Calculated properties

HSE06//r2SCAN+rVV10 run on H-covered 4H-SiC(0001̄) face (H:C = 1:1 in the top layer) after 9.2 H per nm² are replaced by I, surface unit cell of 0.98 nm² (remark: on the hexagonally stacked one of this polytype's two terraces; r2SCAN+rVV10 missed its lab check on level shifts; this coverage is unstable against its neighbours, or a lower structure was missed) finished: vacuum level shift relative to the unmodified surface, referenced to the electrostatic potential deep in the slab = 1.18 eV
r2SCAN on HSE06 geometries run on beta-Si3N4 [P63/m], C on Si's site next to Hf on Si's site, charge -3, spin 1/2, about C1 symmetry, nucleus: Si with 4 N at 1.70 to 1.74 Å, 2.6 Å from the atom with the most spin (remark: the isotropic part lacks core polarization) finished: A_iso(²⁹Si) = -96.0 MHz, silicon-29 dipolar hyperfine coupling constant (A∥ − A_iso)/2 = -3.88 MHz